{"formula": "polar orthorhombic (Pca21) ZrO2 with La on 6.25% of the cation sites and compensating vacancies on 1.56% of the O sites", "case": "clamped to the polar phase's (001) plane at +1% biaxial strain, in its own lowest orientation, one quasi-random Zr30La2O63 cell", "xc": "LDA", "remark": "not checked against measurements", "shortest axis of the pseudocubic unit cell [Å]": 5.015, "intermediate-length cell edge in the pseudocubic setting [Å]": 5.092, "longest pseudocubic lattice parameter [Å]": 5.291}